Calculated properties

dissociation of adsorbed CH2NCH2 into adsorbed CH2N and CH2 on the Si-terminated NiSi2(111) surface; optB88-vdW//rev-vdW-DF2 (remark: the same calculation in rev-vdW-DF2 missed its lab check); energy barrier for the surface reaction from the adsorbed initial state 1.35 eV
CH3C(CH2)CH2(ads) → CH3C(CH)CH2(ads) + H(ads) on RhAl(110) with mixed Al/Rh termination; optB88-vdW//rev-vdW-DF2 (remark: the same calculation in rev-vdW-DF2 missed its lab check); energy barrier for the surface reaction from the adsorbed initial state 0.93 eV